With PET-OMAD-S (machine-learned potential), we obtain for TiMoRu2 (space group P4/mmm) (+1% uniaxial strain along [001]) a volume of 14 Å³/atom.